Within r2SCAN, LuRh3B [Pm-3m] is found to have a magnetic moment at the Rh site of 0.15 μB.
Within r2SCAN+U, Li4 Mn1 O6 W1 [No. 5] is found to have a net magnetization of 0.4 Bohr magnetons per atom.
Y2Ni4Zn5 [Fmmm] was studied in r2SCAN, where its real relative permittivity (n² − k²) at 633 nm equals -3.4 and its imaginary part of the dielectric function at 633 nm equals 15.
Within r2SCAN, TiMnFeSb [F-43m] is found to have a theoretical E_gap with SO coupling of 0.00 eV.